F-terminated m-HfO₂(1̄11) (18.3 F nm⁻²), surface Hf atom (bonded to 3 O and 4 F, and to O of the adsorbate; 2.1 Å below the adsorbate-free surface's top heavy atom) beside intact adsorbed HCOOH, coverage 0.76 per nm² | r²SCAN+rVV10 (remark: the surface is metastable, as it has a lower form; a bond of the surface opens) | shortest Hf–O bond length: 1.96 Å | max. Hf-O bond distance: 2.30 Å | shortest Hf–F bond length: 2.05 Å | max. Hf-F bond distance: 2.39 Å | distance from surface Hf to the bonded O atom of the adsorbate: 2.20 Å